With HSE06, we obtain for carbon-site boron (B_{C}) in orthorhombic Si3CGe2 in C2221 (on 1 of 4 sublattice sites) a theoretical widest DOS gap near the Fermi level E_F of 0.551 eV and a theoretical E_gap (HOMO-LUMO) of 0.000 eV. Calculations on Ge substituting for Ga (next to 4 Sb) in In2Ga2PSb3 in Amm2 (1 in 8) with PET-OMat-S (machine-learned potential) yield a substitutional energy of 0.54 eV. Calculations on tungsten-site arsenic (As_{W}) in wolframite-type MgWO4 in P2/c (on 1 of 8 sublattice sites) with HSE06 yield an a of 4.665 angstrom, a cell length b of 5.663 angstrom, a c-axis lattice parameter of 4.917 angstrom, an average distance from the dopant site to its 6 nearest neighbors of 1.830 angstrom and a relative change in volume per atom of -0.954 %. With r2SCAN+rVV10, we obtain for rhombohedral InNiO3(11-20) surface in R3c (10.4 Å thick) a highest spin magnetic moment among all atomic sites of 1.051 Bohr magnetons. Calculations on magnesium-site tin (Sn_{Mg}) (13-fold site) in hexagonal Mg2Ga in P-62c (x_Sn = 8.33%) with PBEsol yield a DOS within ~0.4 eV of E_F of 0.349 states/eV per atom. Calculations on orthorhombic TaNb5Ru6 in Immm with PBEsol (remark: without LO-TO splitting) yield a highest phonon wavenumber at q = 0 (without LO–TO splitting) of 242 1/cm. Calculations on rhombohedral Ni2FeTaO6 in R3 with PBEsol+DMFT yield a maximum PM-phase persistent d-shell moment of 4.738 Bohr magnetons and a maximum short-time (τ = 0) d-shell moment of 4.763 Bohr magnetons. With HSE06, we obtain for NbPd7 in I4/mmm a theoretical band gap E_g of 0.00 eV. With r²SCAN, we obtain for the (11-20) surface of PdNi3 in R-3m (6.4 Å film) a surface energy of 2.03 J/m^2. With HSE06, we obtain for tin-site bismuth (Bi_{Sn}) in monoclinic LaPt3Sn in P2 (on 1 of 6 sublattice sites) a DOS within ~0.4 eV of E_F of 0.344 states/eV per atom. With HISS, we obtain for a neutral lithium-on-cadmium antisite defect (Li_{Cd}) in hexagonal LiCdBO3 (36 atoms per supercell) a theoretical widest DOS gap near the Fermi level E_F of 4.339 eV, a theoretical E_gap (HOMO-LUMO) of 0.070 eV, a total spin moment m_s of the cell of 1 Bohr magnetons and a highest spin magnetic moment among all atomic sites of 0.155 Bohr magnetons. With r²SCAN, we obtain for Ruddlesden-Popper Sr3Fe2O6(101) surface (3.7 Å thick) (remark: not the ground state) a net spin moment of 0.91 Bohr magnetons per atom. With OFR2, we obtain for a neutral N vacancy (site 2 of 2) in In4N2PAs in P3m1 (32-atom cell, from the pure elements) (remark: doubtful: it includes the strain energy of another functional's geometry) an energy of formation of 0.83 eV. With PBEsol, we obtain for monoclinic Zr3Ta2C5(100) surface in C2/m (14.0 Å thick) a surface energy of 4.38 J/m^2. With rev-vdW-DF2, we obtain for hexagonal Hf5MoN6(10-10) surface in P-62m (13.8 Å thick) (remark: doubtful: it includes the strain energy of another functional's geometry) a surface energy of 2.87 J/m^2. With LDA, we obtain for a neutral platinum vacancy defect (Vac_{Pt}) (11-fold site) in tetragonal Pt5AgSi in P4/mmm (pure-element reservoirs, 28-atom supercell) (remark: doubtful: it includes the strain energy of another functional's geometry) an energy of formation of 1.89 eV.